Computed values

crystal & system & theory & remark & result \\
\hline
SiCl₂F₂* dissociation to SiCl₂F* and F* on NiSi(010) with mixed Ni/Si termination (indexed with b < a < c) & - & r²SCAN+rVV10//rev-vdW-DF2 & the same calculation in rev-vdW-DF2 missed its lab check; the path may rise further; only an estimate, as no saddle converged & activation barrier relative to the adsorbed reactant 0.82 eV; transition-state level on the energy profile, with the gas-phase reactant as zero 0.43 eV \\
HCOOH* → COOH* + H* on Mo(110) precovered with 2.7 CH₂CHCH₂/nm² & 1.12 nm² of surface per periodic cell & RPBE//rev-vdW-DF2 & the barrier may be far too high, as the path may not begin at the reactant's lowest pose & activation barrier relative to the adsorbed reactant 0.27 eV \\
dissociation of adsorbed CH₃CH₂I into adsorbed C₂H₅ and I on I-precovered Ir(111) (4.8 I atoms per nm²) & 1.03 nm² of surface per periodic cell & rev-vdW-DF2 & this method missed its lab check on clean surfaces' barriers; further bonds break past the saddle & activation barrier relative to the adsorbed reactant 0.32 eV; transition-state energy relative to the separately adsorbed products 0.96 eV; ΔΔE_TS (covered − clean, each vs. gas phase) 0.69 eV \\
dissociation of adsorbed CH₂NH₂ into CH₂NH* and H* on Al-terminated NiAl(100) & - & rev-vdW-DF2 & this method missed its lab check & activation barrier relative to the adsorbed reactant 0.93 eV \\
reaction CoCp(CO)2* → Co(cyclo[CCHCHCHCH])(CO)2* + H* on Si-terminated CoSi2(111) precovered with 6.1 Co per nm² & 1.49 nm² of surface per periodic cell & optB88-vdW//rev-vdW-DF2 & the same calculation in rev-vdW-DF2 missed its lab check on clean surfaces' barriers; an adsorbed state may be short-lived; it may split as it lands & activation barrier relative to the adsorbed reactant 0.74 eV \\
conversion of Ru(acac)3* to co-adsorbed Ru(CH₃C(O)CHC(CH₂)O)(acac)2* and H* on Ru(101̄5) covered beforehand with 8.9 H per nm² & 1.69 nm² cell, acac: acetylacetonate & optB88-vdW//rev-vdW-DF2 & the same calculation in rev-vdW-DF2 missed its lab check on clean surfaces' barriers & activation barrier relative to the adsorbed reactant 0.22 eV; transition-state level on the energy profile, with the gas-phase reactant as zero -3.27 eV; ΔΔE_TS (covered − clean, each vs. gas phase) 1.80 eV \\
the reaction Cu(hfac)(cod)* → Cu(cyclo[CH2CH2CHCHCH2CHCHCH])(hfac)* + H* on Al-terminated θ-CuAl2(001) precovered with 1.6 CH3CH(CH2)CH3 per nm² & 1.83 nm² cell, cod: 1,5-cyclooctadiene, hfac: hexafluoroacetylacetonate & RPBE//rev-vdW-DF2 & the surface itself rearranges; an adsorbed state may be short-lived; it may split as it lands; the layer has a lower arrangement that the search missed & activation barrier relative to the adsorbed reactant 1.30 eV \\
the reaction Al(C2H5)2* → Al(C2H5)* + C2H5* on Al/Ru-terminated RuAl(110) & - & rev-vdW-DF2 & this method missed its lab check & activation barrier relative to the adsorbed reactant 0.00 eV \\